Computed values

DFT (PBEsol) gives CaCuBi (No. 194) (compare: mixture) a GGA-PBEsol atomic volume of 23.97 Å3/atom and a PBEsol formation energy of -0.491 eV atom⁻¹.

DFT (PBEsol) predicts that YNiC (P42/mmc) (compare: mixture) has a GGA-PBEsol atomic volume of 14.76 Å3/atom and a PBEsol formation energy of -0.432 eV atom⁻¹.

DFT (PBEsol) predicts that alpha-ThSi2-type LaGe2 (compare: elements) has a GGA-PBEsol atomic volume of 23.28 Å3/atom and a PBEsol formation energy of -0.735 eV atom⁻¹.

DFT (PBEsol) predicts that Ca2Ir2O7 (No. 227) (compare: mixture) has a GGA-PBEsol atomic volume of 11.90 Å3/atom, a PBEsol formation energy of -1.714 eV atom⁻¹ and a largest atomic magnetic moment calculated with the PBEsol functional of 0.14 Bohr magnetons.

DFT (PBEsol) predicts that TiNiAs (No. 62) (compare: elements) has a GGA-PBEsol atomic volume of 13.36 Å3/atom and a PBEsol formation energy of -0.849 eV atom⁻¹.

DFT (PBEsol) gives Ca4Al2Si2O11 (C2) (compare: mixture) a GGA-PBEsol atomic volume of 10.74 Å3/atom and a PBEsol formation energy of -3.100 eV atom⁻¹.